{"compound": "GeTeSe", "space_group": "P1, #1", "system": "300 K", "method": "r2SCAN+rVV10", "lattice thermal conductivity along the a axis [W/(m K)]": 4.8, "b-direction phonon thermal conductivity kph [W/(m K)]": 1.6, "κL along c [W/(m K)]": 0.75}
{"compound": "corundum-type In2O3", "space_group": "R-3c, #167", "system": "300 K", "method": "DFT (r2SCAN)", "κL [W/(m K)]": 16, "isotope-pure lattice thermal conductivity (LTC) [W/(m K)]": 16, "κL at 100 nm grain size [W/(m K)]": 7.8, "lattice thermal diffusivity [mm²/s]": 6.2, "CV per unit volume [MJ/(m³ K)]": 2.59, "anharmonic phonon line width in % of frequency (heat-capacity-weighted average)": 1.8, "measured": "In2O3 (cubic, Ia-3): thermal conductivity = 13.09 W/(m K) (single crystal, 298 K)"}
{"compound": "PtGeO4", "space_group": "C2/m, #12", "system": "300 K", "method": "r2SCAN+rVV10", "lattice thermal conductivity along the a axis [W/(m K)]": 23, "b-direction phonon thermal conductivity kph [W/(m K)]": 100, "κL along c [W/(m K)]": 75}
{"compound": "CaMg3O4", "space_group": "Pmmm", "system": "at 300 K", "method": "DFT (r2SCAN)", "lattice thermal conductivity along the a axis [W/(m K)]": 14, "b-direction phonon thermal conductivity kph [W/(m K)]": 9.4, "κL along c [W/(m K)]": 8.5}